{"compound": "MnCoPt2Pd2Ni10", "space_group": "No. 139", "method": "r²SCAN", "mean atomic volume [Å³/atom]": 12.0}
{"compound": "Mg2CdZnTe4", "space_group": "No. 160", "system": "(11-20) facet, 9.0 Å film", "method": "r2SCAN+SOC", "remark": "doubtful: it includes the strain energy of another functional's geometry", "surface energy σ [J/m2]": 0.31}